When a surface Cu atom (bonded to 9 Cu, and to C and Ni of the adsorbate; 0.1 Å above the adsorbate-free surface's top heavy atom; one of 3 alike) beside intact adsorbed Ni(CO)4 on adsorbate-free Cu (111) facet (adsorption density 1.14 nm⁻²) is calculated with PBEsol ΔSCF on r²SCAN+rVV10 geometries (remark: its lab check passed, but had no case like this), the core-level Cu 2p3/2 binding energy (from the Fermi level, calibrated to one measured line) is 933.33 eV and the core-level Cu 2p3/2 binding-energy shift (relative to the substrate's own line) is 0.52 eV.